Computed values

hybrid DFT (HSE06) predicts that the (1 1 0) intermetallic PdAu2Sn4 surface [C2/m] (11.7 Å thin film) has a work function of 4.32 eV.
HSE12 predicts that the (1 1 0) intermetallic FeRhPd surface [P4/nmm] (7.6 Å thin film) (remark: doubtful) has a work function of 4.57 eV.
r2SCAN+SOC predicts that the (10-10) surface of Y3PtIn5 [P-62m] (12.8 Å film) has a work function of 3.68 eV.
DFT (r2SCAN) gives the (0 0 1) intermetallic Mg5ZnGa6 surface [Immm] (6.3 Å thin film) a work function of 3.81 eV.
DFT-PBEsol gives the (1 0 0) intermetallic Pd8Cu2In surface [C2/m] (13.2 Å thin film) a work function of 4.89 eV.
SOGGA predicts that the (0 0 1) intermetallic YNiGa2 surface [Cmcm] (9.9 Å thin film) has a work function of 4.13 eV.
AM05 gives a neutral W-on-Mo antisite in a sheet of tungsten molybdenum oxide (WMo2O8) (33-atom host supercell) (remark: doubtful) a work function of 5.57 eV.
DFT-PBEsol predicts that Ge substituting for In in a sheet of InS (1 in 18) (remark: doubtful) has a work function of 4.55 eV.